Experiment gives AuIn2 (Fm-3m) a band gap of 0 eV (a metal, no gap). We ran DFT-LDA on AuIn2 in Fm-3m and found that its theoretical VBM–CBM gap is 0.00 eV.

When ordered InSe0.875S0.125 in R3m is calculated with GW (G0W0@r2SCAN), the theoretical VBM–CBM gap is 1.41 eV.

We ran HSE06 hybrid DFT on Hf6Co4Cu5Au in Amm2 and found that its theoretical VBM–CBM gap is 0.00 eV.

When the (110) face of NbWMo3 in I4mm (6.7 Å film) is calculated with r2SCAN+SOC, the theoretical VBM–CBM gap is 0.00 eV.

We ran BEEF-vdW on the (110) surface of Pd8SnSb2 in C2/m (7.8 Å film) and found that its theoretical VBM–CBM gap is 0.00 eV.

We ran WC on ordered Hf0.5Ti0.5GeSe4 in I-4 and found that its theoretical VBM–CBM gap is 0.00 eV.

We ran HSE06 hybrid DFT on the (100) face of Zr6MoAg in C2/m (4.7 Å film) and found that its theoretical VBM–CBM gap is 0.00 eV.

When the (110) surface of MgAgCl3 in P21/m (13.1 Å film) is calculated with HSE06 hybrid DFT, the theoretical VBM–CBM gap is 4.11 eV.